Computed values

We ran r2SCAN ΔSCF on r2SCAN+rVV10 geometries on an N atom (in C9H17N2Zr; bonded to 2 C and Zr) of the adsorbed product of the step ZrCp(NMe2)3 → Zr(C5H5)(NMe2)2* + NMe2* on unpassivated germanium (100) in the p(2×2) tilted-dimer structure (coverage 0.78 per nm²) (remark: its lab check passed, but had no case like this; the product may have lower forms) and found that its N 1s binding energy (referenced to the vacuum level of the adsorbate-free surface, calibrated to one measured line) is 403.33 eV. When Pt_{i} migration in iridium oxide (P42/mnm) is calculated with PBEsol on r2SCAN geometries (remark: not checked against measurements; a structure wasn't relaxed in its final electronic state), the migration energy along [001] is 0.38 eV, the 3D migration barrier is 2.06 eV and the solution energy at the highest saddle point, relative to bulk Pt is 6.74 eV.